Computed values

HSE06 run on V_Ga near the HfO2/GaN(0001) interface, interface 2: N-polar GaN(000-1) against HfO2, site 4.2 Å into GaN with 4 N neighbours (remark: one site in one model; the defect moves or rebonds away from this site; includes a wider rearrangement of the stack; not converged with the cell's size; this method missed its lab check) finished: effective correlation energy U_eff at charge state +3 = 1.14 eV
HISS run on Si on C's site near the interface of nitrided SiO2 on the polar faces of 4H-SiC, 0.4 Å into the 4H-SiC from interface 2, the C face, (000-1), of 4H-SiC against nitrided SiO2, at a site bonded to 1 O + 3 Si (remark: one site in one model; a charge may be bound only by the small cell; the same calculation in HSE06 missed its lab check) finished: effective correlation energy U_eff at charge state 0 = 3.96 eV, effective correlation energy U_eff at charge state -1 = 0.31 eV
HISS run on In on P's site near the interface of Al2O3 on In-terminated InP(001), 7.8 Å into the InP from interface 2, the lower cation-terminated (001) face of InP against Al2O3, at a site bonded to 4 In (remark: one site in one model; includes a wider rearrangement of the stack; the same calculation in HSE06 missed its lab check) finished: effective correlation energy U_eff at charge state +2 = 0.29 eV
HSE06 run on oxygen vacancy near the interface between HfO2 and In-terminated InP(001), 3.3 Å into the amorphous HfO2 from interface 1, the upper cation-terminated (001) face of InP against HfO2, at a site bonded to 4 Hf (remark: one site in one model; not converged with the cell's size; a lower structure may be missing; this method missed its lab check) finished: effective correlation energy U_eff at charge state +1 = -2.72 eV
TASK run on gallium substituting for hafnium near the interface of amorphous HfO2 on amorphous InGaZnO4, within a-HfO2, 0.6 Å beyond interface 2, first shell of 8 O (remark: one site in one model; involves a charge at which the stack's own anions bond to each other; the same calculation in HSE06 missed its lab check) finished: effective correlation energy U_eff at charge state 0 = 0.12 eV
DD-PBE0 run on interstitial O in a-InGaZnO4 cooled at a rate of 270 K ps⁻¹, at a site where it rests at charge 0 as a peroxide ion, with O bonded to Ga at 1.84 Å, Zn at 2.01 Å, and O bonded to In at 2.13 Å (remark: a learned potential made the glass; not checked against measurements, and a related check on crystals missed; a single hole may be bound too weakly; one site in one model; a lower form of another sort isn't counted) finished: effective correlation energy U = -0.80 eV
TASK run on nitrogen vacancy near the Si2N2O/Si(001) interface, within a-Si2N2O, 4.3 Å beyond interface 1, first shell of 3 Si (remark: one site in one model; the same calculation in HSE06 missed its lab check) finished: effective correlation energy U_eff at charge state 0 = 0.88 eV
HISS run on near-interface V_W in a-Al2O3/1L WSe2, 3.2 Å inside the 1L-WSe2 from interface 2, site with 6 bonds to Se (remark: one site in one model; the carrier is trapped on other atoms nearby; the same calculation in HSE06 missed its lab check) finished: effective correlation energy U_eff at charge state 0 = 0.57 eV, effective correlation energy U_eff at charge state -1 = 0.52 eV